In experiments on Ta2O5 (phase not stated), the density is 8.2 g/cm³ (printed as specific gravity). Ta₂O₅ (#25) was studied in DFT (PBE), where its cell parameter a equals 3.866 Å, its unit cell dimension b equals 7.416 Å, its unit-cell edge length c equals 6.231 Å, its theoretical density equals 8.215 g/cm3 and its average nearest-neighbour interatomic distance equals 1.949 Å.
In the lab, SnS2 (P-3m1) shows a band gap of 2.31 eV. 2H-SnS2 (P-3m1) was studied in HSE06@PBE (remark: doubtful: the k-points may have missed a band edge, or a crossing of bands), where its computed E_gap equals 2.06 eV.
Nb₂Zr₂CN (#99) was studied in DFT (PBEsol), where its out-of-plane (c-axis) ρλ product equals 25.76 10⁻¹⁶ Ω m².
Within PET-OMat-S (machine-learned potential), Cd₄SeTe₃ (#6) is found to have an E − E(Cm order, 42% unlike pairs) of -1.472 meV/atom.